First-principles data

With binary-encounter-Bethe (BEB) theory on Hartree-Fock orbitals with an ωB97M-V threshold, we obtain for gaseous Sn(SH)4 (name: tetrakis(sulfanyl)tin) (remark: this method missed its lab check) a peak electron-impact total ionization cross section (TICS) of 18.8 Å². Calculations on a Zn atom (bonded to 4 O at 1.96 to 1.99 Å) in amorphous oxide with a metal composition of In:Ga:Zn = 1:3:6 (melt-quench model no. 6, without defects) with HSE06 on r²SCAN geometries (remark: such values missed their lab check; a learned potential made the glass) yield an electric quadrupole interaction constant C_Q(⁶⁷Zn) of 23.3 MHz. Calculations on Al on Zr's site next to W on Hf's site in HfZrO4 (Pc) (polar orthorhombic phase, Hf and Zr in alternate (001) planes, charge +1) with r2SCAN (remark: such values missed their lab check) yield an initial-state O 1s BE shift vs. pristine bulk (one atom, 2.8 Å from defect center) of 0.26 eV, an initial-state O 1s BE shift vs. pristine bulk (one atom, 3.2 Å from defect center) of 0.24 eV, an initial-state O 1s BE shift vs. pristine bulk (one atom, 3.3 Å from defect center) of -0.13 eV, an initial-state O 1s BE shift vs. pristine bulk (one atom, 3.7 Å from defect center) of -0.10 eV, an initial-state O 1s BE shift vs. pristine bulk (one atom, 3.8 Å from defect center) of 0.96 eV and an O 1s binding energy shift from the defect-free crystal in the initial-state approximation, for one atom 3.9 Å from the defect centre (lower value of 2 site types at this distance) of -0.04 eV. Calculations on SiH2CH3 adsorbed on Si-terminated Mo3Si(110) precovered with 17.7 Si per nm² (1.35 nm² cell) with rev-vdW-DF2 (remark: the search may have missed a lower arrangement of the layer) yield a net Bader charge of the adsorbate of 0.18 e, a work-function difference between the surface with and without the adsorbate of -0.23 eV and a highest harmonic vibrational frequency of the adsorbate of 3016 cm^-1. Calculations on an added Si atom (bonded to 4 O at 1.59 to 1.67 Å; 3.4 Å into the amorphous InGaZnO4 from the interface) at Si on Ga's site with added H (charge +2; 2.6 Å into the amorphous InGaZnO4 from the interface) in a stack of a-HfO2/a-InGaZnO4 stack with r²SCAN ΔSCF on HSE06 geometries (remark: atoms' shifts narrowly missed their lab check; one small model of the interface; includes a wider rearrangement of the stack) yield a Si 2p core-electron binding energy (CEBE) relative to E_v of amorphous InGaZnO4, after one-point calibration to experiment of 100.79 eV. With r²SCAN on HSE06 geometries, we obtain for a vacancy on the oxygen sublattice neighboring magnesium-site titanium in MgO (charge 0, spin 1, about C4v symmetry, nucleus: Mg with 6 O at 2.09 to 2.11 Å, 3.07 Å from the atom with the most spin, mean of 4 alike) (remark: the isotropic part lacks core polarization) a ²⁵Mg Fermi contact term a_iso of -0.42 MHz and an axial component b of the ²⁵Mg hyperfine tensor (A_∥ = A_iso + 2b) of -0.13 MHz. With RPBE//r²SCAN+rVV10, we obtain for the etch step (*Ge)(*GeH)Ge(OH)2 + H2O(g) + H2O(g) → (*Ge)Ge(OH)3 + *GeH2 + H2O(g) (H2O breaking the Ge-Ge chain bond, with a second H2O as the proton's relay; once the site has reacted with 1 H2O) on hydrogen-terminated germanium (110) with one Ge-H bond per top-layer atom (cell area 1.36 nm²) (remark: not checked against measurements) a coadsorption energy E_coads of both reactant molecules (negative = bound) of -0.38 eV, a ΔE (separated reactants → separated products) of 1.13 eV, a reaction energy E_rxn (separated reactants to separated products, best of the sites sampled) of 1.11 eV, an adsorbed product complex energy with respect to the isolated reactants of 1.07 eV and a desorption energy of the gas-phase product of 0.06 eV. Calculations on an extra Ga atom in amorphous HfO2 (charge +1, mean over cells' lowest sites) with r2SCAN (remark: this method missed its lab check; a learned potential made the glass) yield a nearest-neighbor distance of Ga of 1.94 Å. Calculations on gallium-site cadmium neighboring gallium-site boron in GaN (charge 0, spin 1/2, about C1 symmetry, nucleus: Ga with 4 N at 1.93 to 2.03 Å, 2.03 Å from the atom with the most spin) with PBEsol on HSE06 geometries yield a ⁶⁹Ga quadrupolar coupling constant C_Q of 16.7 MHz and an atomic spin population (Voronoi partitioning) of -0.001 electrons. With PBEsol on HSE06 geometries, we obtain for silicon on the carbon site neighboring silicon-site magnesium in 4H-SiC (4H polytype, charge +3, spin 1/2, on the quasi-cubic site of C and the quasi-cubic site of Si, about Cs symmetry, nucleus: Si with 4 C at 1.88 to 1.93 Å, 2.93 Å from the atom with the most spin) an atomic spin population (Voronoi partitioning) of 0.015 electrons. With HSE06//r²SCAN+rVV10, we obtain for the reaction 1/2 Br2(g) → Br(surface) on Si(111) slab with Br surface coverage of 7.8 atoms per square nanometre, built from the bare (2×2) surface with adatoms and rest atoms (1.53 nm² supercell) (remark: r2SCAN+rVV10 missed its lab check on metals; a rebuilt layer, which a real surface needn't reach) an integral reaction energy at this coverage, averaged from zero coverage of -2.13 eV and an average ΔE of reaction over the coverage range from 5.2 per nm² to the present coverage of -1.95 eV. With RPBE, we obtain for Cl diffusion within the Σ5 symmetric tilt grain boundary with (210) boundary plane and [001] tilt axis in fcc Au (remark: the same calculation in r2SCAN missed its lab check) a sum of migration energy along [001] and any defect formation energy of 0.46 eV. Calculations on an O atom (bonded to 2 Ga and 1 Zn; 3.48 Å from the defect) at an O vacancy (charge +2; the missing O was bonded to 1 In, 1 Ga and 1 Zn; nearest metals Zn at 1.8 Å, In at 2.3 Å, Ga at 2.5 Å, Ga at 3.5 Å and In at 4.0 Å) in low-density a-InGaZnO4 (ρ = 5.24 g/cm³) with HSE06 on r²SCAN geometries (remark: such values missed their lab check; a learned potential made the glass; includes a lasting rearrangement of the glass) yield a C_Q(¹⁷O) of 5.49 MHz. Calculations on the gas-phase dissociation IrCp(CO)(NCMe) → IrCp(NCMe) + CO (NCMe: acetonitrile) with ωB97M-V//ωB97X-D3(BJ) (remark: not checked against measurements) yield a BDE at 0 K of 1.57 eV. Calculations on the band of the Si-O stretch of OH bonded to Si (2 modes per cell) at the reacting site before the step O-H* + (O)2Hf(NEtMe)2* → (O)3Hf(NEtMe)* + HNEtMe (earlier: Hf(NEtMe)4 binds at O-H and loses NEtMe as HNEtMe, then the grafted group loses NEtMe as HNEtMe to another O-H) on amorphous SiO2 with 4.1 OH per nm² (1.5 nm² cell) with rev-vdW-DF2 (remark: such values missed their lab check in r2SCAN+rVV10; one small patch, and a learned potential made the glass) yield an intensity-weighted harmonic frequency ΣI_iω_i/ΣI_i of 963 cm^-1. With LAK on r²SCAN geometries, we obtain for an O atom (bonded to 1 In and 2 Ga; 3.47 Å from the defect) at an O vacancy (charge +2; the missing O was bonded to 1 In and 2 Ga; nearest metals In at 2.2 Å, Ga at 2.4 Å, Ga at 3.2 Å, In at 3.7 Å and Ga at 3.8 Å) in amorphous oxide with a metal composition of In:Ga:Zn = 3:2:1 (remark: such values missed their lab check; a learned potential made the glass) a C_Q(¹⁷O) of 4.87 MHz.